Calculated properties

formula, space group, system, functional, remark, result
amorphous InGaZnO₄ surface carrying 6.9 × 10¹⁴ OH/cm², -, "gain peak (mostly the symmetric C-H stretch of CH3 bonded to C) in the infrared difference spectrum (after less before, reacting groups only, field normal to the surface, 20 cm-1 line width) of the step O-AlMe(OiPr)* + H2O → O-Al(OH)(OiPr)* + CH4 (earlier: AlMe2(OiPr) monomer binds at O-H and loses Me as CH4), 1.2 nm² supercell", r2SCAN+rVV10, "not checked against measurements; one small patch, and a learned potential made the glass; the product may have lower forms", "infrared intensity gained (per cell, as that of one line of the same height) 2.6 km/mol"
amorphous In-Ga-Zn oxide (In:Ga:Zn = 2:1:2), -, "Ga atom (bonded to 4 O; 3.44 Å from the defect) at interstitial H (charge -1; as H on metal; nearest metals Zn at 1.7 Å, Zn at 1.8 Å, In at 3.0 Å, Ga at 3.0 Å and In at 3.2 Å)", HSE06 on r2SCAN geometries, such values missed their lab check; a learned potential made the glass; usually not the lowest form at this charge, quadrupole coupling C_Q of ⁷¹Ga 10.1 MHz
an intermediate of the gas-phase protolysis Pt(acac)2 + (CH3)3CNH2 → Pt((CH3)3CNH)(acac) + Hacac, -, "singlet, whose only reacting bonds are the old H-N and the new Pt-N, off the path; Hacac: acetylacetone (enol), acac: acetylacetonate", ωB97X-D3(BJ), -, Pt-O distance (bond that the reaction breaks) 3.43 Å; Pt-O Mayer bond order (bond that the reaction breaks) 0.07; H-N distance (bond that the reaction breaks) 1.03 Å; H-N Mayer bond order (bond that the reaction breaks) 0.91; Pt-N distance (bond that the reaction forms) 2.06 Å; Pt-N Mayer bond order (bond that the reaction forms) 0.67
Ga1 P1, No. 216, "Mn_Ga at the (111) CTB, rotation twin, q = -1, ΔE = E(defect at twin) − E(defect in bulk on the polar fault's lower-energy side)", r2SCAN (VASP), not checked against measurements; uncertain by about 0.005 eV from the potential step across the fault, "site energy (1.2 Å from the fault's middle towards the anion face, in hexagonal stacking) -0.019 eV; site energy (2.0 Å from the fault's middle towards the cation face, in cubic stacking) 0.002 eV; site energy (4.3 Å from the fault's middle towards the anion face, in cubic stacking) 0.003 eV; site energy (5.1 Å from the fault's middle towards the cation face, in cubic stacking) 0.003 eV; site energy (7.5 Å from the fault's middle towards the anion face, in cubic stacking) 0.003 eV"
H-terminated Si(001)-(2×1), -, "band of the Si-H stretch of SiH bonded to three Si (one mode per cell) at the reacting site before the step H* + H* → H2(g) (at neighbouring atoms of two dimers in one row (Si-H and Sn-H)), 2.4 nm² supercell", GGA-PBEsol, not checked against measurements, "infrared intensity (per cell, field normal to the surface) 11 km/mol"
N on Si's site near the interface of SiO2 on the polar faces of 4H-SiC, -, "0.6 Å into the 4H-SiC from interface 2, the C face, (000-1), of 4H-SiC against SiO2, at a site bonded to 4 C", HSE06 hybrid DFT, one site in one model, "net spin moment (charge state 0) 1 μB; length of the N atom's shortest bond, to Si (charge state 0) 1.736 Å; intrinsic atomic orbital (IAO) charge of the N atom (charge state 0) -1.08 e; largest Hirshfeld spin of one atom, on C (charge state 0) 0.47 μB"
Rh(111) (clean surface), -, "C atom (in C5H7O2; bonded to 3 H and C; one of 2 alike) of the adsorbed product of the step Cu(acac)2 → Cu(acac)* + acac*, adsorption density 1.01 nm⁻²", RPBE ΔSCF on r2SCAN+rVV10 geometries, "its lab check passed, but had no case like this; the product may have lower forms", "core-level C 1s binding energy (from the Fermi level, calibrated to one measured line) 284.09 eV"
6-fold site of α-AlF₃(011̄2), -, "reaction Al(NH2)2* + F* + NH3(g) → Al(NH2)3* + HF(g) at a top Al atom (originally bonded to 6 F), surface unit cell of 1.92 nm²", ωB97M-V//r2SCAN+rVV10, not checked against measurements, reaction energy of the ligand's uptake 0.79 eV
F/Au(111) with 3.4 F atoms nm⁻² adsorbed on the originally clean surface, -, "removal of one surface atom as Au(g), surface unit cell of 0.87 nm²", rev-vdW-DF2//r2SCAN+rVV10, not checked against measurements; an upper bound, "removal energy (at the easiest site found, with any ligands taken from the surface) 3.64 eV"
N vacancy in the interfacial region of pseudomorphic Al₀.₅Ga₀.₅N on GaN(0001), -, "depth 3.6 Å in GaN, interface 2 = N-polar (0001̄) GaN meeting Al₀.₅Ga₀.₅N, 4 Ga nearest neighbours", HISS, one site in one model; the same calculation in HSE06 missed its lab check, effective correlation energy U (charge +2) -0.09 eV; effective correlation energy U (charge +1) 2.75 eV; effective correlation energy U (charge 0) 0.05 eV
the fourth transition state in the aqueous cleavage of the B-N bond of B(NH2)2-NHB(NH2)2 (a cluster model of boron nitride) by H3PO4, -, "3 further explicit waters, etchant at 1 mol/L, associative path; at this point: B-N breaks", ωB97M-V/SMD//B3LYP-D4, -, B-N Wiberg bond order (bond to the leaving group) 0.20; intrinsic atomic orbital charge on the central B 0.82 e; intrinsic atomic orbital charge on the leaving N -0.80 e
amorphous HfO2 with 6.7 OH per nm², -, "Hf atom (in Cl2Hf; bonded to 2 Cl, and to 4 O of the surface) of the adsorbed product of the step O-H* + O-HfCl3* → (O)2HfCl2* + HCl (earlier: HfCl4 binds at O-H and loses Cl as HCl), coverage 0.84 per nm²", PBEsol ΔSCF on r2SCAN+rVV10 geometries, "not checked against measurements; one small patch, and a learned potential made the glass; the product may have lower forms; less sure for a transition metal in a compound", core-level Hf 4f7/2 binding-energy shift (relative to Hf bonded to 4 Cl in gaseous HfCl4) -3.24 eV
beta-Si₃N₄, No. 176, "C-Ti pair (C(Si)–Ti(Si)), charge -3, spin 1/2, about C1 symmetry, nucleus: Ti with 4 N at 1.91 to 2.07 Å, part of the defect and with the most spin", r2SCAN on HSE06 geometries, "transition-metal guests' couplings missed their lab check; much of the isotropic part may be the PAW potential's error; the orbital term is left out, and may be large; in a test radical the isotropic part was over 25% off the all-electron value", isotropic ⁴⁷Ti hyperfine coupling a 32.1 MHz
"indium zinc oxide (amorphous, 1 In per 2 Zn)", -, "O atom (bonded to 2 In and 2 Zn; 3.36 Å from the defect) at interstitial H (charge -1; as a hydroxyl; nearest metals Zn at 2.5 Å, In at 2.8 Å, Zn at 2.9 Å, Zn at 3.1 Å and In at 3.1 Å)", LAK on r2SCAN geometries, "such values missed their lab check; a learned potential made the glass; it may ionize in a larger cell; metals trap two of the electrons, and in HSE06 such forms are almost never as stable as charge +1", quadrupole coupling C_Q of ¹⁷O 4.28 MHz
"hydroxylated α-Al2O3(0001), with 15.3 bridging OH per nm²", -, "reaction O-H* + SiMe(NMe2)3 → O-SiMe(NMe2)2* + HNMe2 (first ligand exchange), 1.37 nm² cell", r2SCAN+rVV10, -, zero-point correction to the activation barrier (from the adsorbed state) 0.05 eV; zero-point correction to the transition-state energy (relative to the separated reactants) 0.08 eV; zero-point correction to the adsorption energy before reaction 0.03 eV; zero-point correction to the reaction energy (from the separated reactants to the separated products) -0.03 eV
H_i point defect near the interface of a-La₂O₃ on a-SiO₂, -, "1.6 Å deep in the a-La₂O₃ layer measured from interface 2, with bonds to 1 La and 1 O when charged +1, and to 4 La when charged -1", HSE06 hybrid DFT, "one site in one model; a metastable level; includes a wider rearrangement of the stack; the H stays a proton, with its electrons on the stack's own atoms; not converged with the cell's size; its depth differs with its charge; this method missed its lab check; includes rebonding", vertical level above valence band of amorphous La2O3 (charge -1 to 0) -0.35 eV; relaxation energy after the vertical transition (charge -1 to 0) 2.59 eV; mass-weighted displacement ΔQ between the charge states (0/-1) 22.1 amu^½ Å
ordered AlSb₀.₅As₀.₅, No. 115, "Co at an interstitial site (Coᵢ), ordered phase of the alloy", r2SCAN+rVV10, -, "distance from the Co atom to its nearest neighbour, Al (charge +1) 2.65 Å"
"gallium zinc oxide (amorphous, 5 Ga per 1 Zn)", -, "O atom (bonded to 3 Ga; 3.95 Å from the defect) at interstitial H (charge +1; as a hydroxyl; nearest metals Ga at 2.4 Å, Zn at 2.5 Å, Ga at 3.0 Å, Ga at 3.1 Å and Ga at 3.2 Å)", LAK on r2SCAN geometries, such values missed their lab check; a learned potential made the glass, quadrupole coupling C_Q of ¹⁷O 4.99 MHz
InAs (F-43m) with Ca on 1.56% of the In sites (2.8×10²⁰ cm⁻³), -, "periodic array of neutral dopants, at the undoped r2SCAN+rVV10 lattice, no spin-orbit coupling", LAK on r2SCAN geometries, not checked against measurements, Fermi level below the valence band edge (undoped host with as many holes in rigid bands) 0.111 eV; density of states at the Fermi level (undoped host with as many holes in rigid bands) 3.8e+21 per eV per cm³
H_i point defect near the interface of a-Y₂O₃ on a-SiO₂, -, "3.7 Å from interface 1 in a-Y₂O₃, bonded to 1 O for q = +1 and to 3 Y for q = -1, EF at the VBM of a-Y₂O₃, relative to H₂ molecules", r2SCAN meta-GGA, "one site in one model; includes a wider rearrangement of the stack; the H stays a proton, with its electrons on the stack's own atoms; not checked against measurements", formation energy (charge 0) 2.22 eV
reaction Al(CH3)2Cl* → Al(CH3)2* + Cl* on Al-terminated θ-CuAl2(001) precovered with 8.2 Cl per nm², -, 1.46 nm² surface supercell, RPBE//rev-vdW-DF2, "the surface itself rearranges; the layer rearranges into a higher form than its reference, and a lower one may exist; only an estimate, as no saddle converged; it binds differently on the clean surface", "energy of the transition state less that on the clean surface, both relative to the gas 3.13 eV"
the second transition state in the aqueous cleavage of the Sc-N bond of ScF2(H2O)-NHSc(OH)2(H2O) (a cluster model of ScN) by HCl, -, "3 further explicit waters, etchant at 1 mol/L, its parts already together, a path on which the metal first binds the new group; at this point: Sc-N breaks and H transfer", B3LYP-D4/C-PCM, -, Sc-N distance (bond to the leaving group) 2.862 Å; magnitude of the imaginary frequency 179 cm-1
"AlN(10-10), with one OH on each top Al and one H on each top N", -, "etch step *Al + *OH + HI(g) → *Al-I + H2O(g) (HI turning OH into H2O), 0.93 nm² cell", RPBE//r2SCAN+rVV10, "not checked against measurements; a higher saddle may lie on the way; no saddle was found; the surface is metastable, as it has a lower form", activation barrier (from the start of the path) 0.32 eV
Ta in place of one Ti atom 1.0 Å below the Si-terminated C54-TiSi2(111) surface, -, axes a < b < c, rev-vdW-DF2, the clean surface is partly reconstructed, distance from Ta to the nearest Ti 3.13 Å